DFT results

rev-vdW-DF2 predicts that CH$_{3}$C(CH$_{3}$)OH_ads on nickel (111) has a d$_{min}$(C–Ni), adsorbate C to surface Ni of 1.98 angstrom, a d$_{min}$(O–Ni), adsorbate O to surface Ni of 2.08 angstrom, an internal C-C bond length of the adsorbate of 1.52 angstrom and a d(C–O) in the adsorbate of 1.48 angstrom.